* GaAl2PAs2 (P3m1), neutral vacancy on the As sublattice (V_As) (next to 1 Al and 3 Ga), periodic cell with 24 atoms: DFT-PBEsol (remark: doubtful) total spin moment per cell 0.330 μ_B, largest local spin magnetic moment μ_spin 0.049 μ_B
* CsCdF3 (R-3m), Sr substitutional on Cs (Sr_Cs), 1 in every 8, with +3% equibiaxial strain parallel to (111) in the ordered crystal's frame: revPBE (remark: doubtful) total spin moment per cell 0.000 μ_B, largest local spin magnetic moment μ_spin 0.000 μ_B
* CdI2, S substitutional on I (S_I) in a sheet, 12.5% S-doped, at an in-plane biaxial strain of +1%: DFT (LDA) total spin moment per cell 1 μ_B, largest local spin magnetic moment μ_spin 0.353 μ_B
* Fe2TeSO8F2 (C2), Ni substitutional on Fe (Ni_Fe), substitution level 1/4: DFT-PBE total spin moment per cell 4 μ_B, largest local spin magnetic moment μ_spin 4.105 μ_B